Calculated properties

a-SiO2 with a surface Si-CH3 concentration of 4.1 × 10¹⁴ cm⁻², etch step (*O)3Si(CH3) + HCl(g) → (*O)3SiCl + CH4(g) (HCl replacing CH3), four-coordinate Si site, Si-O = 1.61/1.64/1.66 Å and Si-C = 1.84 Å in the initial state, 1.84 Å bond dissociates, 1.45 nm² periodic cell by transition-state theory on HSE06-D3(BJ)//r2SCAN+rVV10 with a CCSD(T) cluster correction (remark: r2SCAN+rVV10 missed its lab check on barriers; may include the release of crowding strain; one patch of a glass that a learned potential made; one site of one small amorphous model) => common logarithm of the rate in s⁻¹ per empty site for crossing the barrier from the gas at 1 Torr and 25 °C -33.8, common logarithm of the rate in s⁻¹ per empty site for crossing the barrier from the gas at 1 Torr and 250 °C -18.1, common logarithm of the rate in s⁻¹ per empty site for crossing the barrier from the gas at 1 Torr and 600 °C -9.7, common logarithm of the rate coefficient in s⁻¹ for crossing the barrier from the adsorbed state at 25 °C -29.9, common logarithm of the rate coefficient in s⁻¹ for crossing the barrier from the adsorbed state at 250 °C -12.0, common logarithm of the rate coefficient in s⁻¹ for crossing the barrier from the adsorbed state at 600 °C -2.5
hydroxylated monoclinic HfO2(-111) surface with terminal and bridging OH densities of 2.3 and 2.3 nm⁻², respectively, reaction O-HfBr3* + H2O → O-HfBr2(OH)* + HBr (co-reactant's ligand exchange; following O-H* + HfBr4 → O-HfBr3* + HBr; the grafted Hf is bonded to two O and one OH of the surface), 1.31 nm² supercell by transition-state theory on rev-vdW-DF2//r2SCAN+rVV10 (remark: r2SCAN+rVV10 missed its lab check on barriers; a higher saddle may lie on the way; a lower path may exist; other bonds change too; the barrier may be largely the molecule's release from another site; the products lie above the transition state) => lg(r/s⁻¹) per free surface site, gas → TS, 1 Torr, 400 °C 1.6, log10 of the rate coefficient in s⁻¹ for crossing the barrier out of the adsorbed state at 100 °C -7.7, log10 of the rate coefficient in s⁻¹ for crossing the barrier out of the adsorbed state at 200 °C -3.2, log10 of the rate coefficient in s⁻¹ for crossing the barrier out of the adsorbed state at 300 °C -0.3, log10 of the rate coefficient in s⁻¹ for crossing the barrier out of the adsorbed state at 400 °C 1.7
H/Si(111), reaction SiHCl3(g) + H* → SiHCl2* + HCl(g) (exchange with a surface group; the two bonds swap partners) at a surface Si atom, cell area 1.15 nm² by transition-state theory on rev-vdW-DF2//r2SCAN+rVV10 (remark: not checked against measurements) => log_10 r for barrier crossing from the gas phase (r in s⁻¹ per unoccupied site, p = 1 Torr, T = 400 °C) -11.7, log_10 r for barrier crossing from the gas phase (r in s⁻¹ per unoccupied site, p = 1 Torr, T = 600 °C) -8.5, log_10 r for barrier crossing from the gas phase (r in s⁻¹ per unoccupied site, p = 1 Torr, T = 800 °C) -6.5, log_10 r for barrier crossing from the gas phase (r in s⁻¹ per unoccupied site, p = 1 Torr, T = 1000 °C) -5.1, common logarithm of the rate coefficient in s⁻¹ for reaction from the adsorbed state at T = 400 °C -2.5, common logarithm of the rate coefficient in s⁻¹ for reaction from the adsorbed state at T = 600 °C 0.9
otherwise H-covered Si(001)-2×1, reaction Si2H6(g) → SiH3* + SiH3* (dissociative adsorption; SiH3 goes to the P atom and SiH3 to the Si atom) at the two atoms of one dimer (bare Si and bare P), 2.36 nm² cell by transition-state theory on HSE06-D3(BJ)//r2SCAN+rVV10 with a ωB97M-V cluster correction (remark: r2SCAN+rVV10 missed its lab check on barriers) => lg(r/s⁻¹) per free surface site, gas → TS, 1 Torr, 400 °C 1.2, lg(r/s⁻¹) per free surface site, gas → TS, 1 Torr, 600 °C 1.5, lg(r/s⁻¹) per free surface site, gas → TS, 1 Torr, 800 °C 1.8, lg(r/s⁻¹) per free surface site, gas → TS, 1 Torr, 1000 °C 2.0, log10 of the rate coefficient in s⁻¹ for crossing the barrier out of the adsorbed state at 400 °C 7.7, log10 of the rate coefficient in s⁻¹ for crossing the barrier out of the adsorbed state at 600 °C 8.8
H-terminated Si(001)-(2×1), reaction GaCl3(g) + H* → GaCl2* + HCl(g) (exchange with a surface group; the two bonds swap partners) at a surface Ge atom next to Si, 2.36 nm² supercell by transition-state theory on HSE06-D3(BJ)//r2SCAN+rVV10 (remark: not checked against measurements) => lg(r/s⁻¹) per free surface site, gas → TS, 1 Torr, 400 °C 0.1, lg(r/s⁻¹) per free surface site, gas → TS, 1 Torr, 600 °C 0.7, lg(r/s⁻¹) per free surface site, gas → TS, 1 Torr, 800 °C 1.1, lg(r/s⁻¹) per free surface site, gas → TS, 1 Torr, 1000 °C 1.4, log10 of the rate coefficient in s⁻¹ for crossing the barrier out of the adsorbed state at 400 °C 5.3, log10 of the rate coefficient in s⁻¹ for crossing the barrier out of the adsorbed state at 600 °C 7.1
stepped 4H-SiC(0001) surface with bilayer steps, H-terminated except at the reaction site, reaction PH3(g) → PH2* + H* (dissociative adsorption; PH2 goes to the Si atom and H to the C atom) at an atom of a step's edge and a top atom bonded to it (bare C and bare Si), 2.62 nm² supercell by transition-state theory on rev-vdW-DF2//r2SCAN+rVV10 (remark: r2SCAN+rVV10 missed its lab check on barriers) => lg(r/s⁻¹) per free surface site, gas → TS, 1 Torr, 1100 °C 3.7, lg(r/s⁻¹) per free surface site, gas → TS, 1 Torr, 1350 °C 3.7, lg(r/s⁻¹) per free surface site, gas → TS, 1 Torr, 1600 °C 3.7, log10 of the rate coefficient in s⁻¹ for crossing the barrier out of the adsorbed state at 1100 °C 10.4, log10 of the rate coefficient in s⁻¹ for crossing the barrier out of the adsorbed state at 1350 °C 10.8, log10 of the rate coefficient in s⁻¹ for crossing the barrier out of the adsorbed state at 1600 °C 11.0
clean strained Ge(001)-(2×1), ε∥ = −3.0%, reaction SiHCl3(g) → SiHCl2* + Cl* (dissociative adsorption; the two halves go to the two atoms of one dimer) at whichever two nearby dimer atoms give the lowest path (bare Ge and bare Ge), 2.41 nm² supercell by transition-state theory on rev-vdW-DF2//r2SCAN+rVV10 (remark: r2SCAN+rVV10 missed its lab check on barriers) => lg(r/s⁻¹) per free surface site, gas → TS, 1 Torr, 300 °C -0.6, lg(r/s⁻¹) per free surface site, gas → TS, 1 Torr, 400 °C -0.4, lg(r/s⁻¹) per free surface site, gas → TS, 1 Torr, 500 °C -0.2, log10 of the rate coefficient in s⁻¹ for crossing the barrier out of the adsorbed state at 300 °C 7.9, log10 of the rate coefficient in s⁻¹ for crossing the barrier out of the adsorbed state at 400 °C 8.4, log10 of the rate coefficient in s⁻¹ for crossing the barrier out of the adsorbed state at 500 °C 8.8
α-AlF3(01-12) plus one AlF3 unit, ligand transfer F* + HBr → Br* + HF, which hands Br to the added Al atom (originally bonded to 5 F), 1.92 nm² supercell by transition-state theory on rev-vdW-DF2//r2SCAN+rVV10 (remark: r2SCAN+rVV10 missed its lab check on barriers; the barrier may be largely the molecule's release from another site) => log10 of the pseudo-first-order rate constant in s⁻¹ per free site, from the gas at 1 Torr and 150 °C -5.0, log10 of the pseudo-first-order rate constant in s⁻¹ per free site, from the gas at 1 Torr and 250 °C -3.6, log10 of the pseudo-first-order rate constant in s⁻¹ per free site, from the gas at 1 Torr and 350 °C -2.6, log10 of the unimolecular rate constant in s⁻¹ at 150 °C, adsorbed state to transition state -3.6, log10 of the unimolecular rate constant in s⁻¹ at 250 °C, adsorbed state to transition state -0.3, log10 of the unimolecular rate constant in s⁻¹ at 350 °C, adsorbed state to transition state 1.9
Cl-terminated Si0.75Ge0.25(001)-(2×1), pseudomorphically strained to Si (−1.0%), reaction SiH4(g) + Cl* → H* + SiH3Cl(g) (exchange with a surface group; the two bonds swap partners) at a surface Si atom, 2.36 nm² supercell by transition-state theory on ωB97M-V//r2SCAN+rVV10 (remark: not checked against measurements; one random arrangement of the alloy) => lg(r/s⁻¹) per free surface site, gas → TS, 1 Torr, 400 °C -8.7, lg(r/s⁻¹) per free surface site, gas → TS, 1 Torr, 600 °C -6.0, lg(r/s⁻¹) per free surface site, gas → TS, 1 Torr, 800 °C -4.2, lg(r/s⁻¹) per free surface site, gas → TS, 1 Torr, 1000 °C -3.0
β-Si3N4(0001) substrate with reactive-site densities of 6.0 NH2/nm² and 6.0 NH/nm², reaction N-H* + SiH3(NSi2H6) → N-SiH2(NSi2H6)* + H2 (first ligand exchange), 1.50 nm² supercell by transition-state theory on HSE06-D3(BJ)//r2SCAN+rVV10 (remark: r2SCAN+rVV10 missed its lab check on barriers) => lg(r/s⁻¹) per free surface site, gas → TS, 1 Torr, 100 °C -7.2, lg(r/s⁻¹) per free surface site, gas → TS, 1 Torr, 200 °C -5.9, lg(r/s⁻¹) per free surface site, gas → TS, 1 Torr, 300 °C -5.1, lg(r/s⁻¹) per free surface site, gas → TS, 1 Torr, 400 °C -4.5, log10 of the rate coefficient in s⁻¹ for crossing the barrier out of the adsorbed state at 100 °C -2.4, log10 of the rate coefficient in s⁻¹ for crossing the barrier out of the adsorbed state at 200 °C 0.4
otherwise H-covered Si(001)-2×1, reaction Si2H6(g) → SiH3* + SiH3* (dissociative adsorption; SiH3 goes to the Si atom and SiH3 to the Ga atom) at the two atoms of one dimer (bare Si and bare Ga), 2.36 nm² cell by transition-state theory on HSE06-D3(BJ)//r2SCAN+rVV10 (remark: r2SCAN+rVV10 missed its lab check on barriers) => lg(r/s⁻¹) per free surface site, gas → TS, 1 Torr, 400 °C 2.6, lg(r/s⁻¹) per free surface site, gas → TS, 1 Torr, 600 °C 2.6, lg(r/s⁻¹) per free surface site, gas → TS, 1 Torr, 800 °C 2.6, lg(r/s⁻¹) per free surface site, gas → TS, 1 Torr, 1000 °C 2.7, log10 of the rate coefficient in s⁻¹ for crossing the barrier out of the adsorbed state at 400 °C 8.7, log10 of the rate coefficient in s⁻¹ for crossing the barrier out of the adsorbed state at 600 °C 9.5
clean bixbyite In2O3(111), ligand transfer O* + SOCl2 → O-SOCl* + Cl*, which hands Cl to a top In atom (originally bonded to 5 O), 1.78 nm² supercell by transition-state theory on RPBE//r2SCAN+rVV10 (remark: not checked against measurements; the barrier may be largely the molecule's release from another site; the ligand ends on another atom) => log10 of the pseudo-first-order rate constant in s⁻¹ per free site, from the gas at 1 Torr and 150 °C -9.0, log10 of the pseudo-first-order rate constant in s⁻¹ per free site, from the gas at 1 Torr and 250 °C -7.1, log10 of the pseudo-first-order rate constant in s⁻¹ per free site, from the gas at 1 Torr and 350 °C -5.8
fluorinated β-Ga2O3(010), with 11.6 F per nm², ligand transfer F* + SiCl4 → Cl* + SiFCl3, which hands Cl to a top Ga atom (originally bonded to 3 F and 2 O; already with 1 Cl in place of as many F), 1.37 nm² cell by transition-state theory on RPBE//r2SCAN+rVV10 (remark: r2SCAN+rVV10 missed its lab check on barriers; a lower path may exist; the surface is metastable, as it has a lower form) => log10 of the pseudo-first-order rate constant in s⁻¹ per free site, from the gas at 1 Torr and 150 °C -20.7, log10 of the pseudo-first-order rate constant in s⁻¹ per free site, from the gas at 1 Torr and 250 °C -16.5, log10 of the pseudo-first-order rate constant in s⁻¹ per free site, from the gas at 1 Torr and 350 °C -13.6
bare AlN(10-10) surface, reaction SiH4(g) → SiH3* + H* (dissociative adsorption; SiH3 goes to the Al atom and H to the N atom) at two top atoms that surface each other across a trough (bare Al and bare N), 1.23 nm² supercell by transition-state theory on rev-vdW-DF2//r2SCAN+rVV10 (remark: r2SCAN+rVV10 missed its lab check on barriers) => lg(r/s⁻¹) per free surface site, gas → TS, 1 Torr, 1100 °C 3.3, lg(r/s⁻¹) per free surface site, gas → TS, 1 Torr, 1350 °C 3.4, lg(r/s⁻¹) per free surface site, gas → TS, 1 Torr, 1600 °C 3.5, log10 of the rate coefficient in s⁻¹ for crossing the barrier out of the adsorbed state at 1100 °C 10.8, log10 of the rate coefficient in s⁻¹ for crossing the barrier out of the adsorbed state at 1350 °C 11.1
bare Re(0001), etch step HF(g) → F (on 3 Re) + H (on 3 Re) (HF breaking its H-F bond), 1.05 nm² cell by transition-state theory on rev-vdW-DF2//r2SCAN+rVV10 (remark: not checked against measurements) => log10 of the pseudo-first-order rate constant in s⁻¹ per free site, from the gas at 1 Torr and 25 °C 4.5, log10 of the pseudo-first-order rate constant in s⁻¹ per free site, from the gas at 1 Torr and 250 °C 3.9, log10 of the pseudo-first-order rate constant in s⁻¹ per free site, from the gas at 1 Torr and 600 °C 3.7, log10 of the unimolecular rate constant in s⁻¹ at 25 °C, adsorbed state to transition state 10.1, log10 of the unimolecular rate constant in s⁻¹ at 250 °C, adsorbed state to transition state 10.9
clean Si(001)-(2×1) surface with a nearby Sb atom in the nearest equivalent top site without a bond to the reaction site, reaction Si2H6(g) → Si2H5* + H* (dissociative adsorption) at the two atoms of one dimer (bare Si and bare Si), 2.36 nm² supercell by transition-state theory on HSE06-D3(BJ)//r2SCAN+rVV10 (remark: r2SCAN+rVV10 missed its lab check on barriers) => lg(r/s⁻¹) per free surface site, gas → TS, 1 Torr, 600 °C 4.3, lg(r/s⁻¹) per free surface site, gas → TS, 1 Torr, 800 °C 3.8, lg(r/s⁻¹) per free surface site, gas → TS, 1 Torr, 1000 °C 3.4, log10 of the rate coefficient in s⁻¹ for crossing the barrier out of the adsorbed state at 400 °C 10.4, log10 of the rate coefficient in s⁻¹ for crossing the barrier out of the adsorbed state at 600 °C 10.6, log10 of the rate coefficient in s⁻¹ for crossing the barrier out of the adsorbed state at 800 °C 10.8